Calculated properties

formula	symmetry	case	method	E_surf [J/m2]
orthorhombic SnNi3	Pmmn	(001) surface, 13.5 Å film	MACE-MPA-0 (machine-learned potential)	1.38